MgZn3S2Se2 (space group Pm); HSE (remark: doubtful: it includes the strain energy of another functional's geometry); E_form -1.02 eV atom⁻¹
ZrV4IrGa2 (space group I4/mmm); r²SCAN+rVV10 (remark: doubtful: it includes the strain energy of another functional's geometry); E_form -0.19 eV atom⁻¹
TaIrNi4 (space group F-43m); DFT-LDA (remark: doubtful: it includes the strain energy of another functional's geometry); E_form -0.33 eV atom⁻¹
Li2S (space group P63/mmc); LAK (remark: doubtful: it includes the strain energy of another functional's geometry); E_form -1.35 eV atom⁻¹ [expt.: Li2S (Fm-3m): formation enthalpy -441.4 kJ/mol (298.15 K)]
SnBiSe3 (space group P21/m); HSE (remark: doubtful: it includes the strain energy of another functional's geometry); E_form -0.32 eV atom⁻¹
ordered Hf0.5Ti1.5Al (space group P-3m1); r²SCAN; E_form -0.35 eV atom⁻¹
NbCo4Al5 (space group P4/mmm); optB86b-vdW (remark: doubtful: it includes the strain energy of another functional's geometry); E_form -0.56 eV atom⁻¹
AgCd2BSe4 (space group I-4); GGA-PBEsol; E_form -0.29 eV atom⁻¹